Simulation summary

[GGA-PBE] Au3K3Sb2 [R-3m, No. 166], Se-on-Sb substitution (Se(Sb)), substitution level 1/8: unit-cell parameter a = 6.379 angstrom, cell length c = 21.59 angstrom, mean distance between the dopant and its 3 nearest neighbours = 2.707 angstrom, atomic volume change ΔΩ/Ω_0 = -1.018 %